Calculated properties

According to r2SCAN+rVV10, a heterobilayer of SnSSe atop SnS2 obtained from AbC CaB stacking by shifting the upper layer 7/12 of the cell's long diagonal, Se-Sn-S from the bottom (sites lettered from the bottom, anions in capitals, strained to a common lattice, AbC AbC is at 1/3) (remark: not checked against measurements) has an E − E(AbC AbC) of 16.45 meV per unit cell, a d_int (distance between the layers' facing atomic planes) of 3.247 angstrom and an electrostatic potential of the top vacuum region relative to the bottom one of -278.9 mV.

At the r2SCAN+rVV10 level, a superlattice of alternating (001) layers of anatase TiO2 and SnO2 (5 and 1 cation planes in turn, stress-free, space group I-4m2) (remark: not checked against measurements) shows an O-projected weight of the valence band edge of 0.97 and a Ti character of the CBM of 0.98.